First-principles data

At the GGA-PBEsol level, Ru diffusion along the coincidence interface of Cu(111) with Ti(0001) (matched at 4:3 surface cells, rotated by 30°, Ti strained by -0.6% and -0.6%) (remark: the same calculation in r2SCAN missed its lab check; an idealized interface; metastable, as the host can rebuild around the defect) shows a migration barrier of the pair of substitutional Ru and a vacancy on Cu sites (along [-101]) of 1.16 eV and a migration barrier of the pair of substitutional Ru and a vacancy on Cu sites (along [1-21]) of 1.16 eV. According to RPBE+D4, Ru diffusion along the coincidence interface of Cu(111) with two sheets of graphene (matched at 12:13 surface cells, rotated by 16.1°, graphene strained by -1.5% and -1.5%) (remark: the same calculation in r2SCAN missed its lab check; an idealized interface) has a migration barrier of the pair of substitutional Ru and a vacancy on Cu sites (along [-101]) of 1.21 eV and a migration barrier of the pair of substitutional Ru and a vacancy on Cu sites (along [1-21]) of 1.21 eV.